When the transfer of one fluorine atom from adsorbed MoNF3 to the Mo/N-terminated β-Mo2N(001) surface to leave adsorbed MoNF2 is calculated with harmonic transition-state theory on RPBE//rev-vdW-DF2, the log₁₀ of the forward rate constant kf (s⁻¹) at 200 °C is 5.3, the log₁₀ of the forward rate constant kf (s⁻¹) at 300 °C is 6.7, the log₁₀ of the forward rate constant kf (s⁻¹) at 400 °C is 7.7 and the log10 of the reverse reaction rate per site in s⁻¹ at unit coverages and 300 °C is 9.4.
When a Ge(C) center in cubic diamond (C) (charge state q = 0) is calculated with PBEsol (partly with r2SCAN force constants) + T-matrix and Boltzmann transport (remark: the same calculation in r2SCAN missed its lab check), the concentration of defects at which the phonon thermal conductivity at room temperature falls by 10% is 1.4e+18 cm^-3 and the concentration of defects at which the phonon thermal conductivity at room temperature falls by 50% is 2.3e+19 cm^-3.
When a surface O atom (bonded to 4 Hf; 2.2 Å below the surface's top heavy atom) of clean a-HfO2 slab is calculated with r2SCAN on r2SCAN+rVV10 geometries (remark: one small patch, and a learned potential made the glass), the Bader atomic charge q(O) in the electronic ground state is -1.36 e and the O Bader charge (core-hole state, incl. hole charge) is -0.83 e.
When a Mo(Pb) center in Pb2ZrTiO6 (space group R3m) (Wyckoff 3a site with 9 O neighbours, mean distance 2.77 Å, chemical potentials set to the elemental phases) is calculated with r2SCAN with HSE06 band edges (remark: a lower state may be missing; not checked against measurements), the defect formation energy with EF halfway between the VBM and CBM is 0.46 eV and the favored charge state for the Fermi level at the gap center is 3 e.
When a slab model of the orthorhombic Pca21 Hf0.5Zr0.5O2 (101) surface (free-standing, 8 cation layers) (Ps along c, interleaved Hf and Zr atomic layers, each surface carrying 3 H2O and the positive one donating 1 H⁺ to the negative one, counts per 37 Å² cell) is calculated with one-shot HSE06 on r2SCAN+rVV10 orbitals and geometries (remark: not checked against measurements), the surface energy per unit area (mean of both faces, relative to the crystal and free H2O at 0 K) is 0.0 J m-2, the E − E_ref (ref.: bulk monoclinic P21/c with isolated H2O at 0 K) is 53.7 meV per cation, the parent bulk phase energy with the monoclinic (P21/c) bulk set to zero is 66.1 meV per cation and the total adsorption energy E_ads of H2O per cell, referenced to the clean film (negative = exothermic) is -8.482 eV.
We ran rev-vdW-DF2 on the reaction Ru(PhEt)(chd)* → Ru(PhEt)* + chd* on Ru(0001) precovered with 5.0 O per nm² (1.59 nm² cell, PhEt: ethylbenzene, chd: 1,3-cyclohexadiene) (remark: this method missed its lab check on clean surfaces' barriers; DFT didn't follow the whole path) and found that its activation barrier relative to the adsorbed reactant is 3.85 eV and its Ea,app (from the gas-phase reactant) is 2.03 eV.
We ran HSE06 (partly with r2SCAN force constants) + T-matrix and Boltzmann transport on a P(In) center in InN (1×10²⁰ cm⁻³ of defects in the +2 charge state, neglecting phonon-carrier scattering) (remark: the same calculation in r2SCAN missed its lab check on dopants that give free carriers; the defect's scattering is probably a little low) and found that its phonon thermal conductivity normal to the c-axis at room temperature is 59.3 W/m·K and its lattice thermal conductivity along the c axis at room temperature is 61.9 W/m·K.
When the antipolar Pbca phase of Hf0.5Zr0.5O2 with 3.12% cation-site Ta and 1.56% anion-site N substitution (fully relaxed Zr16Hf15TaO63N supercell, one special quasi-random structure) is calculated with r2SCAN+rVV10 (remark: not checked against measurements), the ΔE relative to the polar Pca2_1 phase is -14.8 meV per formula unit.